Simulation summary

crystal & symmetry & method & Mg–Pd nearest-neighbor distance [Å] & Sc–Mg nearest-neighbor distance [Å] \\
\hline
ScMg₅Pd₄ & P4/mmm & r²SCAN & 2.72 & 3.18 \\